With HISS, we obtain for a vacancy of O next to interstitial H in monoclinic HfO2 (P21/c) (on the O site with 4 Hf neighbours at a mean 2.20 Å, net spin 1 μB at charge 0 and 0 μB at charge -1, in a metastable form at charge 0) (remark: one charge is never the lowest (negative U); one vibration describes it poorly; the host also self-traps holes; such values missed their lab check) an emission width at 0 K (hole capture at charge -1) of 0.49 eV. With r2SCAN ΔSCF on r2SCAN+rVV10 geometries, we obtain for a surface Al atom (bonded to F and 3 N; 1.7 Å below the adsorbate-free surface's top heavy atom) beside intact adsorbed HBr on partially F-terminated AlN(0001) (three F to every four top Al atoms) (coverage 1.00 per nm²) (remark: its lab check passed, but had no case like this; the slab has an unscreened polarization field; the slab's own field lowers the top's lines by roughly 0.55 eV against the substrate's; at best metastable, as a reacted form is lower; a bond of the surface opens) a core-level Al 2p3/2 binding-energy shift (relative to the substrate's own line) of -0.32 eV and an initial-state part of the Al 2p3/2 shift (relative to the substrate's own line) of -0.73 eV. Calculations on the reaction Ir(C2H4)(acac)* → Ir(acac)* + C2H4* on Ir(100) (acac: acetylacetonate) with rev-vdW-DF2 (remark: this method puts whole depositions too far uphill) yield a reaction energy (each species adsorbed separately) of 0.00 eV. Calculations on the Si(NH2)2(OH)-NH2 + 2 HF reaction in water (Si–N cleavage, silicon nitride cluster model) (3 further explicit waters, etchant at 1 mol/L, its parts already together, an alternative to the lowest path found, associative path) with ωB97M-V/C-PCM//B3LYP-D4 (remark: this method missed its lab check; ωB97M-V's Si-N barriers are far below those from measured etch rates) yield a Gibbs energy barrier at 25 °C (largest rise from the reactants or any minimum reached first) of 50.0 kJ/mol. Calculations on the Zr-Zr pair (ZrSi–ZrSi) in α-quartz silica (net spin 1 μB at charge +1 and 0 μB at charge 0) with DD-r2SCAN (remark: it has rearranged away from the named sites; the pair isn't bound at some charges; one vibration describes it poorly; from an extrapolated curve; such barriers missed their lab check, and real ones can be far lower) yield a classical capture barrier from the configuration-coordinate curves (hole capture at charge 0) of 0.02 eV. With r2SCAN, we obtain for gallium in place of an ruthenium atom in amorphous Ru80P20 (mean over sites) (remark: this method missed its lab check; a learned potential made the glass; some hops end in hardly any well; sites were chosen for an easy hop of the host's atom) an activation energy of the vacancy hop relative to Ru's own (barrier difference less binding) of -0.81 eV. Calculations on a Si atom (bonded to 4 C at 1.88 to 1.90 Å; 4.2 Å from the defect's centre; 6.8 Å into the 4H-SiC from the other interface) at interstitial H (charge +1; 7.3 Å into the 4H-SiC from the interface) in a stack of SiO2 (nitrided) on SiC (4H polytype, (11-20) plane) with r2SCAN ΔSCF on HSE06 geometries (remark: atoms' shifts narrowly missed their lab check; one small model of the interface; the frozen core made Si's shifts 12% too large in test molecules) yield a core-level Si 2p binding-energy shift (relative to the mean line inside the 4H-SiC without the defect) of 0.40 eV. Calculations on an O atom (bonded to 4 In; 3.96 Å from the defect) at interstitial H (charge -1; as a hydroxyl; nearest metals Zn at 2.4 Å, In at 2.6 Å, In at 2.9 Å, In at 3.0 Å and In at 3.0 Å) in amorphous ternary oxide containing indium and zinc in a mole ratio of 5 to 1 with HSE06 on r2SCAN geometries (remark: such values missed their lab check; a learned potential made the glass; the structure isn't a minimum in HSE06; it may ionize in a larger cell; metals trap two of the electrons, and in HSE06 such forms are almost never as stable as charge +1; includes a lasting rearrangement of the glass) yield a quadrupole coupling C_Q of ¹⁷O of 1.42 MHz. Calculations on the Al_Rh-H_i pair in Rh (rhodium) (Fm-3m, No. 225) (108-site supercell) with PBEsol on rescaled r2SCAN geometries (remark: not checked against measurements) yield a binding energy (of the most stable configuration found, positive if they attract) of 0.052 eV. With ωB97M-V//ωB97X-D3(BJ), we obtain for the gas-phase dissociative electron attachment e⁻ + SbH(tBu)2 → SbH(tBu) + tBu⁻ (remark: not checked against measurements) a thermochemical threshold energy at 0 K of 2.16 eV. With DD-r2SCAN, we obtain for Cu on Si's site in Si2N2O (Cmc21) (net spin 2 μB at charge -1 and 1 μB at charge -2) a transition level above valence band (-1/-2) of 3.26 eV and a transition level below conduction band (-1/-2) of 4.79 eV. With HSE06 on r2SCAN geometries, we obtain for an O atom (bonded to 2 In and 2 Zn; 3.40 Å from the defect) at an O vacancy holding one H (charge +1; as H on metal; the missing O was bonded to 2 In and 2 Zn; nearest metals In at 1.8 Å, In at 2.1 Å, Zn at 2.4 Å, Zn at 2.7 Å and Zn at 2.9 Å) in In-Ga-Zn oxide (amorphous, 5:1:6 metal atomic ratio) (remark: such values missed their lab check; a learned potential made the glass; includes a lasting rearrangement of the glass) a quadrupole coupling C_Q of ¹⁷O of 2.18 MHz. With RPBE on rescaled rev-vdW-DF2 geometries, we obtain for one H atom filling a monovacancy 2.2 Å beneath the Nb(110) surface (H sits at the side of the vacancy, whose formation is included) (remark: the same calculation in rev-vdW-DF2 missed its lab check on pure metals; metastable, as a structure with a displaced host atom lies over 1 eV lower) a substitution energy (H taken from gaseous ½ H2, Nb returned to solid Nb) of 2.21 eV and a segregation energy (from the like site 4.6 Å deep, negative if this site is favored) of 0.16 eV. Calculations on Se on N's site in β-Si3N4 (P63/m) (charge -2, spin 1/2, on the N site with 3 Si at a mean 1.74 Å, about C1 symmetry, nucleus: Se with 3 Si at 2.33 to 2.75 Å, part of the defect, 2.33 Å from the atom with the most spin) with HSE06 (remark: this charge is never the stable one) yield a net spin on the atom (in its Voronoi cell) of 0.139 electrons, a net s spin on the atom (in its PAW sphere) of 0.002 electrons, a net p spin on the atom (in its PAW sphere) of 0.091 electrons and a net d spin on the atom (in its PAW sphere) of 0.003 electrons. With LAK on r2SCAN geometries, we obtain for a Zn atom (bonded to 4 O; 2.90 Å from the defect) at an O vacancy (charge 0; the missing O was bonded to 2 Ga and 2 Zn; nearest metals Ga at 1.5 Å, Zn at 1.5 Å, Ga at 1.9 Å, Zn at 2.9 Å and Ga at 3.5 Å) in amorphous ternary oxide containing gallium and zinc in a mole ratio of 1 to 2 (remark: such values missed their lab check; a learned potential made the glass) a quadrupole coupling C_Q of ⁶⁷Zn of 33.7 MHz. Calculations on an O atom (bonded to 2 Ga and 1 Zn; 2.42 Å from the defect) at an O vacancy with one H 2.4 Å away (charge -1; as H on metal; the missing O was bonded to 2 Ga and 1 Zn; the metals nearest to the vacant site are Ga at 1.5 Å, Zn at 1.7 Å, Ga at 2.1 Å, Ga at 2.6 Å and Ga at 2.9 Å) in amorphous Ga-Zn oxide (Ga:Zn = 5:1) with LAK on r2SCAN geometries (remark: such values missed their lab check; a learned potential made the glass; metals trap two of the electrons) yield a quadrupole coupling C_Q of ¹⁷O of 5.09 MHz. With r2SCAN, we obtain for a Ga atom (bonded to 4 O; 3.55 Å from the defect) at an O vacancy holding two H (charge +2; as one H on metal and a hydroxyl; the missing O was bonded to 1 In, 1 Ga and 2 Zn; nearest metals Zn at 1.9 Å, Zn at 2.0 Å, Ga at 2.2 Å, In at 2.4 Å and Ga at 3.5 Å) in In-Ga-Zn oxide (amorphous, 1:4:1 metal atomic ratio) (remark: such values missed their lab check; a learned potential made the glass; the structure isn't a minimum in HSE06) a quadrupole coupling C_Q of ⁷¹Ga of 24.3 MHz and a field-gradient asymmetry η of 0.47. Calculations on the vacancy-Sc pair (VGa–ScGa) in wurtzite gallium nitride (charge -2, spin 1/2, about C1 symmetry, nucleus: Ga with 4 N at 1.95 Å, 3.49 Å from the atom with the most spin) with PBEsol on HSE06 geometries yield a quadrupole coupling eQVzz/h of ⁶⁹Ga of 1.99 MHz and a net spin on the atom (in its Voronoi cell) of -0.001 electrons. With TASK, we obtain for P on Si's site near the interface of HfO2/SiO2 on Si0.75Ge0.25(001) strained to Si (7.3 Å into the Si0.75Ge0.25 from interface 1, the upper (001) face of Si0.75Ge0.25 against SiO2) (remark: one site in one model; shallow levels aren't counted) a stable charge across the gap of Si0.75Ge0.25 of 1 e. Calculations on a Ga atom (bonded to 4 O; 2.77 Å from the defect) at interstitial H (charge -1; as H on metal; nearest metals In at 1.9 Å, In at 2.2 Å, Ga at 2.8 Å, Zn at 2.9 Å and In at 2.9 Å) in amorphous In-Ga-Zn oxide (In:Ga:Zn = 3:1:1) with HSE06 on r2SCAN geometries (remark: such values missed their lab check; a learned potential made the glass; usually not the lowest form at this charge; the sign means little, as η is near 1) yield a quadrupole coupling C_Q of ⁷¹Ga of -17.8 MHz. Calculations on out-diffusion of fluorine at the (100) face of molybdenum (1.3 F atoms/nm², from its most stable site up to 2.15 Å deep to that on the surface) with BEEF-vdW on rescaled rev-vdW-DF2 geometries (remark: not checked against measurements) yield an overall barrier (without zero-point energy) of 0.24 eV. With r2SCAN, we obtain for Al on Y's site next to interstitial O in cubic Y2O3 (Ia-3) (charge 0, C1 symmetry, atom: the defect's Al, with 5 O as neighbours) an on-site force constant (stiffest axis, with all other atoms held) of 19.6 eV/Å², an on-site force constant (middle axis, with all other atoms held) of 17.4 eV/Å² and an on-site force constant (softest axis, with all other atoms held) of 11.0 eV/Å². Calculations on Y at the Ru position (YRu) in Ru2Al3 (I4/mmm, No. 139) (rich limits set by the pure elements or spontaneous vacancies, ignoring other compounds) with PBEsol on r2SCAN geometries (remark: not checked against measurements) yield a solution energy (Ru-rich, Y from bulk Y) of 2.47 eV and a solution energy (Al-rich, Y from bulk Y) of 0.79 eV. Calculations on the band of the antisymmetric deformation of CH3 bonded to Al (2 modes per cell) at the reacting site after the step AlMe3 → AlMe2* + Me* on Ru(0001) surface with a (2×2) overlayer of O in hcp hollows at 0.25 ML coverage (1.0 nm² cell) with PBEsol (remark: such values missed their lab check in r2SCAN+rVV10; the product may have lower forms) yield a harmonic wavenumber (intensity-weighted mean) of 1371 cm-1. Calculations on the gas-phase dissociation Ge(MeCp)2⁺ (rearranged) → Ge(MeCp)⁺ + MeCp with ωB97M-V//ωB97X-D3(BJ) (remark: not checked against measurements) yield a dissociation energy at 0 K of 0.66 eV. With HSE06, we obtain for the H-Y pair (H_i–Y_Al) in α-alumina (charge 0, spin 1/2, about C1 symmetry, nucleus: O with 3 Al at 1.87 to 1.94 Å, 1 H at 2.03 Å and 1 Y at 2.29 Å, 2.03 Å from the atom with the most spin) (remark: this charge is never the stable one) an isotropic ¹⁷O hyperfine coupling a of -47.1 MHz, an axial ¹⁷O hyperfine coupling b (A∥ = a + 2b) of -11.9 MHz, a quadrupole coupling eQVzz/h of ¹⁷O of 2.91 MHz, a field-gradient asymmetry η of 0.74, a net spin on the atom (in its Voronoi cell) of 0.065 electrons and a net s spin on the atom (in its PAW sphere) of 0.006 electrons. Calculations on polar orthorhombic (Pca21) ZrO2 with Sc on 12.5% of the cation sites and compensating vacancies on 3.12% of the O sites ((111) film at 0% biaxial strain, one quasi-random Zr28Sc4O62 cell, single domain, axis 1 the long one and 3 along the polarization as counted from fluorite) with r2SCAN (remark: not checked against measurements; the polar phase is strongly distorted) yield an elastic constant C11 of 308 GPa, an elastic constant C22 of 381 GPa, an elastic constant C33 of 393 GPa, an elastic constant C23 of 128 GPa, an elastic constant C13 of 95 GPa and an elastic constant C12 of 126 GPa. Calculations on the [0-11]-oriented step edge, as found on vicinal surfaces inclined toward (100), on the (211) face of W (tungsten) (Im-3m, No. 229) (unreconstructed, one layer high, from the vicinal (833) surface with terraces 10.0 Å wide) with RPBE on rescaled PBEsol geometries (remark: such dipoles came out smaller than the few measured ones) yield a step dipole moment per period (positive if it lowers the work function) of 0.213 D. With RPBE, we obtain for B diffusion along the coincidence interface of Rh(111) with Si-terminated 3C-SiC(111) (matched at 4:3 surface cells, rotated by 30°, SiC strained by 0.7% and 0.7%) (remark: the same calculation in r2SCAN missed its lab check; an idealized interface) an activation energy including any defect formation (along [-101]) of 1.48 eV, an activation energy including any defect formation (along [1-21]) of 1.48 eV, an activation energy in the easiest direction minus the bulk's of -0.56 eV and an activation energy in the easiest direction minus the bulk's, plus the segregation energy of -0.85 eV. Calculations on an O atom (bonded to 2 Ga and 1 Zn; 2.90 Å from the defect) at an O vacancy (charge 0; the missing O was bonded to 2 Ga and 1 Zn; nearest metals Ga at 1.3 Å, Ga at 1.5 Å, Zn at 3.1 Å, Ga at 3.9 Å and In at 3.9 Å) in InGaZnO4 in a low-density amorphous state at 5.24 g/cm³ with r2SCAN (remark: not checked against measurements; a learned potential made the glass; with the core hole its sign may differ) yield an initial-state O 1s binding-energy shift (relative to its element's mean in the defect-free film) of 0.01 eV and an initial-state O 1s binding-energy shift (relative to the same atom without the defect) of -0.10 eV. With PBEsol, we obtain for RhAl (Pm-3m) (in tension along [111], other stresses relaxed) a true tensile stress (at 1% tensile strain) of 2.89 GPa, a true tensile stress (at 2.5% tensile strain) of 6.68 GPa, a true tensile stress (at 5% tensile strain) of 11.6 GPa, a true tensile stress (at 7.5% tensile strain) of 15.3 GPa, a true tensile stress (at 10% tensile strain) of 18.1 GPa and a true tensile stress (at 12.5% tensile strain) of 20.0 GPa. Calculations on the vacancy-N pair (VSi–NC) in 3C-silicon carbide (F-43m, No. 216) (3C polytype, charge -1, spin 1, about C3v symmetry, nucleus: C with 4 Si at 1.87 to 1.91 Å, 2.97 Å from the atom with the most spin, mean of 3 alike) with r2SCAN on HSE06 geometries yield a net spin on the atom (in its Voronoi cell) of 0.025 electrons.